Simulation summary

When MgCu2WO6 in R3, #146 is calculated with LDA, the largest local spin magnetic moment μ_spin is 0.574 μB.

We ran HSE on Mg3Y4Al in P4/mmm, #123 and found that its ΔH_f is -0.24 eV per atom.